Simulation summary

Al₃Ir [P6₃/mmc], isolated [101̄0] nanowire with a diameter of 0.56 nm, made, 12 atoms per repeat, as Al9Ir3, 300 K, current along the wire / RPBE on rescaled r2SCAN geometries (remark: not checked against measurements; partly reconstructed from the ideal cut; gapped, so only thermal carriers conduct and the value is very unsure) / Sharvin conductance 0.186 G₀ / ballistic conductance per unit cross-sectional area 0.0568 ×10¹⁵ S/m² / ballistic conductance per unit area relative to bulk 0.223 / conductivity ratio σ/σ_bulk assuming equal, constant relaxation times 0.0389